Calculated properties

SeS2 (space group C2), holes by r²SCAN+SOC => maximum PF/τ at 300 K 12 ×10¹⁰ W/(m K² s), maximum PF/τ at 600 K 33 ×10¹⁰ W/(m K² s), maximum PF/τ at 900 K 53 ×10¹⁰ W/(m K² s)